formula & space group & case & theory & bulk modulus [GPa] & lab value \\
\hline
Al2BPd6 & #189 & - & DFT (r2SCAN) & 182 & - \\
Na2AgBi & Cmcm & - & r²SCAN+rVV10 & 26 & - \\
Au2I3Li & #12 & - & r²SCAN+rVV10 & 13 & - \\
Cu3O4 & Pm-3n & - & DFT-PBE & 157 & - \\
MnO2 & Cmmm & - & r²SCAN+U & 211 & MnO2 (phase not stated): bulk modulus = 340 GPa (polycrystal, adiabatic, Birch-Murnaghan fit, initial density 4.31 g/cm3, shock-wave Hugoniot) \\
BePV2 & #38 & non-spin-polarized & DFT (r2SCAN) & 198 & - \\
Cs3O18Sb5Zn4 & #12 & - & r²SCAN+rVV10 & 59 & - \\
NiSi3Y2 & #191 & - & DFT (r2SCAN) & 112 & - \\